Calculated properties

Formula; Symmetry; Theory; Result
YIrB4; Cmmm, #65; r²SCAN; "plasma frequency 3.94 eV; rms Fermi velocity 5.89 ×10⁵ m/s; resistivity times mean free path 19.7 ×10⁻¹⁶ Ω m²; lowest plasma frequency 3.23 eV; highest plasma frequency 4.91 eV; resistivity times mean free path along best axis 13.3 ×10⁻¹⁶ Ω m²"
B2 HfPd; -; r²SCAN; "plasma frequency 6.52 eV; rms Fermi velocity 6.00 ×10⁵ m/s; resistivity times mean free path 7.04 ×10⁻¹⁶ Ω m²"
Ba3MgAu3; C2/m, #12; r²SCAN; "plasma frequency 2.46 eV; rms Fermi velocity 3.39 ×10⁵ m/s; resistivity times mean free path 30.2 ×10⁻¹⁶ Ω m²; lowest plasma frequency 2.24 eV; highest plasma frequency 2.63 eV; resistivity times mean free path along best axis 26.9 ×10⁻¹⁶ Ω m²"
Sr8PtBi5; I-4, #82; r2SCAN+rVV10; "plasma frequency 1.21 eV; rms Fermi velocity 1.75 ×10⁵ m/s; resistivity times mean free path 64.2 ×10⁻¹⁶ Ω m²; lowest plasma frequency 1.07 eV; highest plasma frequency 1.27 eV; resistivity times mean free path along best axis 59.7 ×10⁻¹⁶ Ω m²"